First-principles data

Formula, Space group, Theory, Remark, net magnetization [μB per atom]
Sr2Ca2Sb2O, I4/mmm, DFT-HSE06, -, 0.0
Na₃Cu₂GaO₆, C2/m, DFT-r2SCAN, -, 0.0
Dy₂NiTcO₆, P2₁/c, r²SCAN+U, 4f moments left out, 0.1
Sc₃BSb, Pm3̄m, DFT-r2SCAN, -, 0.0
Ga5As3Te3, Pc, rev-vdW-DF2, -, 0.0
Cd2Sn2Bi3P, C2, r²SCAN+rVV10, -, 0.0
Pd₆AgHg₅, P2/m, DFT-r2SCAN, -, 0.0
Zr4NbTe4, I4/m, DFT-r2SCAN, -, 0.0
Li₂Mg₃Si₂, R3m, DFT-r2SCAN, -, 0.0
Ag₂MnSiS₄, I4̄, DFT-r2SCAN, -, 0.0
wurtz-stannite Cu₂MgSiS₄, -, r²SCAN+rVV10, -, 0.0
Ta₂O₃(TeO₃)₂, P2₁/c, r²SCAN+rVV10, -, 0.0
AcSiSe₃, P2₁/c, r²SCAN+D4, -, 0.0
RhCu₄, I4/m, DFT-r2SCAN, -, 0.0
Hf₂Ta₂Rh, I4/mmm, DFT-r2SCAN, -, 0.0
ScCu₂P₂, P3̄m1, DFT-r2SCAN, -, 0.0
Y₅BiP₄, R3̄m, r²SCAN+rVV10, -, 0.0
Mg₇Pd₂Ga₂, C2/m, DFT-r2SCAN, -, 0.0
tetradymite (Bi2Te2S), R-3m, rev-vdW-DF2, -, 0.0
BiAl₂Se₄, P4/nnc, r²SCAN+rVV10, -, 0.0
V₅GaC₂, Immm, r²SCAN+rVV10, -, 0.0
Y₃RuI₃, P2₁/m, DFT-r2SCAN, -, 0.0
Cu₄NiS₄, I4̄2m, DFT-r2SCAN, -, 0.0
YGaN₂, Pmc2₁, DFT-r2SCAN, -, 0.0
Y₉In₃N₂, P3̄m1, DFT-r2SCAN, the magnetic order is undecided, 0.1
Li₂SiSe₃, Cc, r²SCAN+rVV10, -, 0.0
NiHfCl₆, P3̄1c, r²SCAN+rVV10, -, 0.0
Er₂Pd₃In, P3̄m1, DFT-r2SCAN, 4f moments left out, 0.0
Ba₄OF₆, P4₂/nmc, DFT-r2SCAN, -, 0.0
Cu₈Si, I4/mmm, optB86b-vdW, -, 0.0
BaLaCu10, Pmmm, DFT-r2SCAN, -, 0.0
NaMn₃(CO₃)₄, R32, r²SCAN+U, the magnetic order is undecided, 0.7